Calculated properties

r2SCAN+rVV10 predicts that the reaction GeCl2(g) + Cl* → GeCl3* (insertion in a surface bond) at a surface Ge atom on Cl-covered Ge(110) (1.36 nm² supercell) (remark: includes the strain of a crowded layer) has a transition-state interatomic distance of the Ge–Ge bond made in the reaction of 2.60 Å, a TS distance between the Ge and Cl atoms that become bonded of 2.37 Å, a d(Ge–Cl) at the TS (bond cleaved) of 2.69 Å and a lower bound on the imaginary frequency of the transition state of 88 cm^-1.